DFT results

compound	system	functional	remark	activation energy relative to the separately adsorbed reactants [eV]
surface step SiF* + H* → HF* + Si* over Si-terminated NbSi2(10-12)	-	r2SCAN+rVV10//rev-vdW-DF2	the same calculation in rev-vdW-DF2 missed its lab check	2.44
H transfer from adsorbed NH3 to adsorbed acac, giving Hacac* + NH2*, on Co(0001)	Hacac: acetylacetone (enol), acac: acetylacetonate	rev-vdW-DF2	this method missed its lab check	1.02
reaction of adsorbed WOCl4 with adsorbed SiH3 to form adsorbed WOCl3 and SiH3Cl on W(110)	-	RPBE//rev-vdW-DF2	-	0.53
the reaction RhCp(CO)2* + O* → Rh(cyclo[CCHCHCHCH])(CO)2* + OH* on Rh(111)	-	optB88-vdW//rev-vdW-DF2	the same calculation in rev-vdW-DF2 missed its lab check	1.12
reaction CH3C* + O* → CH2C* + OH* on the Ir(111) surface	-	r2SCAN+rVV10//rev-vdW-DF2	the same calculation in rev-vdW-DF2 missed its lab check	1.70
the reaction NH3* + I* → NH2* + HI* on Al/Ni-terminated NiAl(110)	-	optB88-vdW//rev-vdW-DF2	the same calculation in rev-vdW-DF2 missed its lab check	1.91
Langmuir–Hinshelwood step cyclo[C(CHC)CHCHCHCHCH](a) + O(a) → cyclo[C(CC)CHCHCHCHCH](a) + OH(a) over Ru(10-15)	-	optB88-vdW//rev-vdW-DF2	the same calculation in rev-vdW-DF2 missed its lab check	1.76
conversion of Al(N(CH3)2)2* and RhF6* into Al(N(CH3)2)2F* and RhF5* on aluminum/rhodium-terminated RhAl(110)	-	rev-vdW-DF2	this method missed its lab check; the path may rise further; a lower minimum lies just before the saddle; only an estimate, as no saddle converged; further bonds break past the saddle; the top lies below the separated reactants or products	-0.42
the reaction SiH4* + F* → SiH3* + HF* on Si-terminated IrSi(011) (axes b < a < c)	-	rev-vdW-DF2	this method missed its lab check	1.72
conversion of adsorbed NiCl2 and adsorbed SiI3 into adsorbed NiCl and adsorbed SiClI3 on Si-terminated NiSi2(111)	-	r2SCAN+rVV10//rev-vdW-DF2	the same calculation in rev-vdW-DF2 missed its lab check; only an estimate, as no saddle converged; the top lies below the separated reactants or products	0.15
reaction CCCH2O* + O* → CCCHO* + OH* on the Cu(111) surface	-	RPBE//rev-vdW-DF2	-	0.81
reaction CCHCHCHCC* + O* → CCCHCHCC* + OH* on the Mo(111) surface	-	rev-vdW-DF2	this method missed its lab check	1.39
reaction TiCl4* + SiI3* → TiCl3* + SiClI3* on Si-terminated C49-TiSi2(021) (axes a < c < b)	-	optB88-vdW//rev-vdW-DF2	the same calculation in rev-vdW-DF2 missed its lab check; the surface itself rearranges; an adsorbate has partly split; close to its periodic image, so may depend on the cell's size; DFT didn't follow the whole path	0.31
the reaction Al(CH3)2Cl* + Ti(CH3)Cl3* → Al(CH3)2Cl2* + Ti(CH3)Cl2* on Al-terminated γ-TiAl(110)	-	optB88-vdW//rev-vdW-DF2	the same calculation in rev-vdW-DF2 missed its lab check; the saddle is only one stage's, and another may be higher; DFT didn't follow the whole path	0.72
conversion of adsorbed MoF5 and adsorbed SiCl3 into adsorbed MoF4 and adsorbed SiCl3F on Si-terminated Mo3Si(110)	-	rev-vdW-DF2	this method missed its lab check; further bonds break past the saddle	0.90
formation of PtF* and HF* from PtF2* and H* on the Si-terminated (011) facet of PtSi (unit cell with b < a < c)	-	RPBE//rev-vdW-DF2	a lower minimum lies just before the saddle; only an estimate, as no saddle converged; further bonds break past the saddle	0.98